Crystal & Space group & System & Theory & Remark & Formation energy [eV] \\
\hline
tetragonal Sc$_4$RuIr$_3$ & I4/mmm, tetragonal & V$_{\mathrm{Sc}}$ (q = 0) center, vs. pure elements, 32 atoms/cell & r²SCAN & doubtful & 5.28 \\